DFT results

When AgAuLi2S4Zr [I222] is calculated with TM, the ΔEf is -0.92 eV atom⁻¹. When the cesium niobium oxide Cs3NbO4 [Imm2] is calculated with r2SCAN, the ΔEf is -2.35 eV atom⁻¹. When the barium magnesium silicide Ba2MgSi [Amm2] is calculated with PBEsol+D3(BJ) (remark: doubtful: it includes the strain energy of another functional's geometry), the ΔEf is -0.19 eV atom⁻¹. We ran BEEF-vdW on ordered BiAsS0.5Te2.5 [R3m] and found that its ΔEf is -0.11 eV atom⁻¹. When the gold aluminum silicide AuAl6Si2 [P-62m] is calculated with PBEsol, the ΔEf is -0.07 eV atom⁻¹. When AsCuS2Sc2 [I-4m2] is calculated with WC, the ΔEf is -1.07 eV atom⁻¹. We ran RPA@r²SCAN on eta-Ti3N2 [R-3m] and found that its ΔEf is -1.51 eV atom⁻¹. We ran SevenNet-0 (machine-learned potential) on As3Ga3InN [Pm] and found that its ΔEf is -0.14 eV atom⁻¹. We ran PET-OMAD-S (machine-learned potential) on AgAsSe2 [R3m] and found that its ΔEf is -0.05 eV atom⁻¹. Experimentally, AgAsSe2 (phase not stated) has a formation enthalpy of -54.4 kJ/mol (298 K, EMF). When ScSeTe [Cm] is calculated with SG4, the ΔEf is -1.18 eV atom⁻¹. When the Cs-Cu-Au-Ag compound Cs4Cu2AuAg [Pmm2] is calculated with r²SCAN+SOC (remark: doubtful: it includes the strain energy of another functional's geometry), the ΔEf is 0.09 eV atom⁻¹. We ran HSE06 on the Pd-Ag-Sn compound Pd2AgSn2 [P-3m1] and found that its ΔEf is -0.49 eV atom⁻¹. We ran r2SCAN on Cl4InOOs [C2/m] (remark: doubtful: it includes the strain energy of another functional's geometry) and found that its ΔEf is -0.91 eV atom⁻¹. We ran HSE06 on BC2Ta6Zr3 [C2/m] and found that its ΔEf is -0.45 eV atom⁻¹. We ran MS-PBEl on the Mg-La-Zn-In compound MgLaZnIn [F-43m] and found that its ΔEf is -0.38 eV atom⁻¹. We ran PET-MAD-S 1.6+D3(BJ) (machine-learned potential) on Cl4Po3Te [Cm] and found that its ΔEf is -0.54 eV atom⁻¹.